First-principles data

Q: What does PET-OMAD-S (machine-learned potential) give for a sheet of Zr2Sn2S4Te3Se?
A: The mixing energy relative to isostructural ZrSnS2Se2 and ZrSnS2Te2 sheets is -0.143 meV per atom.